Calculated properties

We ran PBEsol on AlBN2 [P-4m2] (ε_biax = +2% in the (110) plane, all other strains zero) and found that its computed Eg (direct) is 2.917 eV.
We ran HSE06@PBE on a sheet of Pt3TeSSe4 (+0.8% uniaxial strain along a shortest lattice vector) and found that its computed Eg (direct) is 1.681 eV.
When a 2D form of TiSn2S6 is calculated with SCAN, the computed Eg (direct) is 1.233 eV.
When NiPS3 [C2/m] (-0.5% biaxial strain in the (001) plane) is calculated with rev-vdW-DF2, the computed Eg (direct) is 0.613 eV. In the lab, unstrained NiPS3 (monoclinic, C2/m) shows a band gap of 1.6 eV (approximate).